When an In atom (bonded to 6 O and 1 H; to 6 O without the defect; 2.11 Å from the defect) at an O vacancy with one H 2.8 Å away (charge -1; as H on metal; the missing O was bonded to 3 In; the metals nearest to the vacant site are In at 1.6 Å, In at 1.8 Å, In at 2.3 Å, In at 3.2 Å and Ga at 3.6 Å) in amorphous indium gallium zinc oxide with an atomic ratio of In:Ga:Zn = 3:1:1 is calculated with r²SCAN (remark: not checked against measurements; a learned potential made the glass; it may ionize in a larger cell; metals trap two of the electrons, and in HSE06 such forms are almost never as stable as charge +1; without the cell's charged background, about 0.2 eV higher per unit of positive charge; with the core hole its sign may differ), the In 1s BE shift (initial state only) vs. mean In BE of the defect-free film is -0.22 eV and the ΔEB(In 1s, initial state) with respect to the same site in the defect-free cell is -0.01 eV.

We ran r²SCAN on an In atom (bonded to 6 O; 3.25 Å from the defect) at an O vacancy holding two H (charge 0; as two H on metals; the missing O was bonded to 3 In; nearest metals In at 2.0 Å, In at 2.1 Å, In at 2.2 Å, In at 3.3 Å and Zn at 3.3 Å) in indium zinc oxide (amorphous, 5 In per 1 Zn) (remark: not checked against measurements; a learned potential made the glass; with the core hole its sign may differ) and found that its In 1s BE shift (initial state only) vs. mean In BE of the defect-free film is 0.16 eV and its ΔEB(In 1s, initial state) with respect to the same site in the defect-free cell is 0.06 eV.